Simulation summary

[DFT (r2SCAN)] Ru in the Mo Σ17 (530)[001] symmetric tilt GB (bcc), one solute atom per 0.87 nm² (remark: this method missed its lab check): segregation energy from a substitutional site in bulk Mo (negative if bound) (most stable site) = -1.11 eV